Simulation summary

- BaP₂SrZn (space group Cmc2₁): r2SCAN+rVV10 (remark: without LO-TO splitting) highest zone-center phonon 280 cm-1
- β-sodium aluminum dioxide, mobile holes (h⁺): HSE06+SOC Seebeck coefficient at 900 K (doping 1e+18 per cm³) 861 μV/K, Seebeck coefficient at 900 K (doping 1e+19 per cm³) 662 μV/K, Seebeck coefficient at 900 K (doping 1e+20 per cm³) 464 μV/K, Seebeck coefficient at 900 K (doping 1e+21 per cm³) 265 μV/K
- Ba₃GeO (space group I4/mcm): HSE06 hybrid DFT electronic permittivity 16.1, refractive index 4.02, birefringence 0.517, reflectance below the gap 0.362, electronic polarisability 30.3 Å³ per formula unit
- Ni2FeSbO6 (space group R3), at 300 K: r2SCAN+U lattice thermal conductivity (a) 14 W/(m K), lattice thermal conductivity (b) 14 W/(m K), lattice thermal conductivity (c) 14 W/(m K)
- GaNiO₄Sc (space group Imma): r2SCAN+U and HSE06 electronic permittivity 3.99, ionic permittivity 7.42, refractive index 2.00, birefringence 0.038, reflectance below the gap 0.111, electronic polarisability 9.02 Å³ per formula unit
- ordered Mg₀.₂Zn₀.₈O (space group P3m1), at a temperature of 300 K: r2SCAN meta-GGA frequency below which heat is carried (50%) 79 cm-1, frequency below which heat is carried (90%) 209 cm-1
- MgN₂Zr (space group R3̄m): r2SCAN meta-GGA energy above hull 11 meV/atom, cohesive energy 5.84 eV/atom, density 5.20 g/cm³
- AuCa₂N (space group Cmcm): r2SCAN+SOC (remark: The undoped crystal's own electrons and holes change the coefficient by 10 μV/K or more up to 10²⁰ per cm³ at 300 K, up to 10²⁰ at 600 K and up to 10²¹ at 900 K, and the second set's often at heavier doping and lower temperature too. Those values, of which some even have their sign reversed, hang on the overlap, and on giving electrons and holes the same relaxation time. r2SCAN can close a real gap. HSE06 gives these bands no gap) undoped conductivity over relaxation time (300 K) 27 ×10¹⁸ per Ω m s, undoped conductivity over relaxation time (600 K) 39 ×10¹⁸ per Ω m s, undoped conductivity over relaxation time (900 K) 51 ×10¹⁸ per Ω m s
- TaTe3 (space group Cmcm): r2SCAN meta-GGA plasma energy 3.1 eV, root mean square Fermi speed 0.49 ×10⁶ m/s, states of both spins at Fermi level 0.44 per eV per atom, electron phonon coupling lambda 0.51, transport electron phonon coupling 0.50, phonon energy below which half of the transport coupling lies 11 meV
- TaNb3(PO4)6 (space group R3): r2SCAN meta-GGA (remark: has imaginary modes) most imaginary phonon frequency -101 cm-1
- half-Heusler YAuSn (space group F-43m), at 600 K: r2SCAN meta-GGA lattice thermal conductivity 2.7 W/(m K), isotopically pure lattice thermal conductivity 2.7 W/(m K), lattice thermal conductivity in 100 nm grains 1.7 W/(m K), lattice thermal diffusivity 1.6 mm²/s, isochoric heat capacity 1.64 MJ/(m³ K), heat capacity weighted anharmonic linewidth percent of frequency 2.2
- BiGaO₃ (space group Pcca), conduction electrons: HSE06+SOC Seebeck coefficient at 300 K (doping 1e+18 per cm³) -370 μV/K, Seebeck coefficient at 300 K (doping 1e+19 per cm³) -183 μV/K, Seebeck coefficient at 300 K (doping 1e+20 per cm³) -54 μV/K
- BaGa2O3S (space group Imm2): r2SCAN meta-GGA rms displacement along one axis at 298 K (Ba) 0.100 Å, rms displacement along one axis at 298 K (Ga) 0.084 Å, rms displacement along one axis at 298 K (O) 0.113 Å, rms displacement along one axis at 298 K (S) 0.096 Å
- GaTaO₄ (gallium orthotantalate) (space group Pnc2): r2SCAN meta-GGA (remark: without LO-TO splitting) highest zone-center phonon 869 cm-1
- F₃GaH₃N (space group Aem2): r2SCAN+rVV10 nearest neighbours (N–H) 1.02 Å, nearest neighbours (Ga–F) 1.84 Å
- NbSe2Br2 (space group C2/m): r2SCAN+rVV10 isochoric specific heat at 298 K 0.286 J/(g K)
- K4CdP2 (space group R-3m): r2SCAN+rVV10 mean phonon frequency (K) 102 cm-1, mean phonon frequency (Cd) 96 cm-1, mean phonon frequency (P) 191 cm-1
- BaSr5Te6 (space group C2/m): r2SCAN+rVV10 vibrational free energy (50 K) 16 meV/atom, vibrational free energy (100 K) 9 meV/atom, vibrational free energy (200 K) -22 meV/atom, vibrational free energy (298 K) -64 meV/atom, vibrational free energy (600 K) -239 meV/atom, vibrational free energy (1000 K) -530 meV/atom
- BBi₃O₉Te (space group P6₃), conduction electrons: r2SCAN+SOC Seebeck coefficient at 600 K (doping 1e+18 per cm³) -597 μV/K, Seebeck coefficient at 600 K (doping 1e+19 per cm³) -400 μV/K, Seebeck coefficient at 600 K (doping 1e+20 per cm³) -207 μV/K, Seebeck coefficient at 600 K (doping 1e+21 per cm³) -50 μV/K
- Ba₂HfO₄ (space group Pbam), mobile holes (h⁺): r2SCAN+SOC Seebeck coefficient at 900 K (doping 1e+18 per cm³) 834 μV/K, Seebeck coefficient at 900 K (doping 1e+19 per cm³) 636 μV/K, Seebeck coefficient at 900 K (doping 1e+20 per cm³) 438 μV/K, Seebeck coefficient at 900 K (doping 1e+21 per cm³) 242 μV/K
- double perovskite strontium magnesium molybdenum oxide (space group I4/m): r2SCAN meta-GGA (remark: without LO-TO splitting) highest zone-center phonon 823 cm-1
- PtSSi (space group Pca2₁): r2SCAN meta-GGA rms displacement along one axis at 298 K (Pt) 0.054 Å, rms displacement along one axis at 298 K (Si) 0.062 Å, rms displacement along one axis at 298 K (S) 0.062 Å
- FNb₃O₇ (space group Cm): r2SCAN meta-GGA mean on site force constant (Nb) 494 N/m, mean on site force constant (O) 242 N/m, mean on site force constant (F) 114 N/m
- lithiotantite (LiO₈Ta₃), at a temperature of 600 K: r2SCAN meta-GGA lattice thermal conductivity (a) 1.9 W/(m K), lattice thermal conductivity (b) 2.3 W/(m K), lattice thermal conductivity (c) 1.9 W/(m K)
- InS₃Si (space group C2/m): r2SCAN+rVV10 highest phonon frequency 583 cm-1, mean phonon frequency 247 cm-1, Debye temperature of the mean phonon frequency 475 K, widest phonon gap 55 cm-1, zero point energy 46.0 meV/atom, isochoric specific heat at 298 K 0.451 J/(g K)
- GePtSe (space group Pca2₁), at a temperature of 600 K: r2SCAN meta-GGA cubic forces at classical thermal displacements percent of harmonic 18, four phonon percent of heat carrying phonons scattering 4, tunnelling percent of conductivity 1
- Bi₃InO₇ (space group C222₁), mobile holes (h⁺): HSE06+SOC Seebeck coefficient at 300 K (doping 1e+18 per cm³) 659 μV/K, Seebeck coefficient at 300 K (doping 1e+19 per cm³) 516 μV/K, Seebeck coefficient at 300 K (doping 1e+20 per cm³) 324 μV/K, Seebeck coefficient at 300 K (doping 1e+21 per cm³) 154 μV/K
- CsFO₇P₂Si (space group P2₁): r2SCAN meta-GGA highest polar longitudinal frequency 1289 cm-1
- Ca₃IrO₆ (space group R3̄), at a temperature of 300 K: r2SCAN meta-GGA median free path (heat carriers) 68 nm, median speed (heat carriers) 2.9 km/s, median lifetime (heat carriers) 22 ps
- S₂Sc₂Te (space group Immm), conduction electrons: r2SCAN+SOC (remark: The undoped crystal's own electrons and holes change the coefficient by 10 μV/K or more up to 10¹⁸ per cm³ at 900 K, and the second set's often at heavier doping and lower temperature too. Those values hang on the gap, and on giving electrons and holes the same relaxation time. r2SCAN usually makes a gap too narrow. HSE06 gives these bands a gap of 1.43 eV) Seebeck coefficient at 900 K (doping 1e+18 per cm³) -598 μV/K, Seebeck coefficient at 900 K (doping 1e+19 per cm³) -484 μV/K, Seebeck coefficient at 900 K (doping 1e+20 per cm³) -293 μV/K, Seebeck coefficient at 900 K (doping 1e+21 per cm³) -135 μV/K
- Cu₃NbSeTe₃ (space group R3m): r2SCAN+SOC (remark: The undoped crystal's own electrons and holes change the coefficient by 10 μV/K or more up to 10¹⁸ per cm³ at 900 K, and the second set's often at heavier doping and lower temperature too. Those values hang on the gap, and on giving electrons and holes the same relaxation time. r2SCAN usually makes a gap too narrow. HSE06 gives these bands a gap of 1.40 eV) undoped conductivity over relaxation time (a, 600 K) 0.00047 ×10¹⁸ per Ω m s, undoped conductivity over relaxation time (a, 900 K) 0.020 ×10¹⁸ per Ω m s, undoped conductivity over relaxation time (c, 600 K) 0.00035 ×10¹⁸ per Ω m s, undoped conductivity over relaxation time (c, 900 K) 0.017 ×10¹⁸ per Ω m s
- Al₂MgSe₃Te (space group P1): r2SCAN+rVV10 and r2SCAN (remark: signs depend on the cell's orientation) piezoelectric stress coefficient (e11) -0.04 C/m², piezoelectric stress coefficient (e12) -0.02 C/m², piezoelectric stress coefficient (e13) -0.04 C/m², piezoelectric stress coefficient (e14) 0.14 C/m², piezoelectric stress coefficient (e15) -0.02 C/m², piezoelectric stress coefficient (e16) 0.00 C/m²